Computed values

compound & symmetry & theory & result \\
\hline
C$_{15}$H$_{20}$N$_2$O & Cc, no. 9 & r²SCAN+rVV10 & mean atoms-in-molecules (AIM) basin volume for C 9.7 Å³; mean atoms-in-molecules (AIM) basin volume for H 6.6 Å³; mean atoms-in-molecules (AIM) basin volume for O 17.1 Å³; mean atoms-in-molecules (AIM) basin volume for N 12.0 Å³ \\
Ca2LaCu2Al7 & R-3m & r²SCAN & mean atoms-in-molecules (AIM) basin volume for Ca 14.3 Å³; mean atoms-in-molecules (AIM) basin volume for La 22.6 Å³; mean atoms-in-molecules (AIM) basin volume for Cu 20.9 Å³; mean atoms-in-molecules (AIM) basin volume for Al 19.9 Å³ \\